We ran PET-OMat-S (machine-learned potential) on YScPt2Ga10 in Pmmm and found that its K0 is 82 GPa.